Computed values

When Dy3CrS6 (Pnnm, No. 58) is calculated with HSE06 (remark: 4f levels left out), the calculated direct band gap is 1.21 eV.
When Na2Mg3F8 (C2/m, No. 12) is calculated with diffusion Monte Carlo on cohesion (with LDA's fixed nodes), the cohesive energy E_coh from diffusion quantum Monte Carlo is 4.62 eV/atom.
When the chalcopyrite copper gallium diselenide(110) surface is calculated with r²SCAN+rVV10, the ionisation energy is 5.3 eV.
We ran HISS on BaSrO2 (Fd-3m, No. 227) and found that its calculated HISS band gap is 4.50 eV and its calculated excess of the smallest direct bandgap over the fundamental bandgap at the HISS level is 0.00 eV.
When GeV4Te4S4 (F-43m, No. 216) is calculated with r2SCAN, the formation energy per atom is -0.8 eV/atom.
We ran r2SCAN on TiGeSi (Cmcm, No. 63) and found that its elastic shear modulus is 93 GPa and its Young's modulus (Y) is 223 GPa.
When Mn2GaGe (P4/mmm) is calculated with r2SCAN, the crystal density is 7.07 g cm⁻³, the decomposition energy (negative if stable) is 73 meV atom⁻¹, the cohesive energy of the solid is 3.42 eV/atom and the density of states at the Fermi level is 0.53 per eV per atom.
We ran HSE06 on lithium orthotantalate (Li3TaO4) (P2/c, No. 13) and found that its formation energy per atom is -2.6 eV/atom.